Q: What does DFT-r2SCAN give for YAg8Zn4 (space group I4/mmm)?
A: The volume per atom is 17.2 Å3/atom.

Task: estimate the r2SCAN+U shifted to the HSE06 gap result for FeMg7Si4O16 (space group P-1).
Answer: direct absorption edge (α = 1 μm⁻¹) 6.29 eV, calculated onset energy in excess of the band gap Eg 2.24 eV, direct absorption edge (α = 10 μm⁻¹) 7.22 eV, linear absorption coefficient (direct transitions, 589 nm) 0.00 per μm and photovoltaic efficiency limit of a 0.5 μm film from direct optical transitions 0.0 %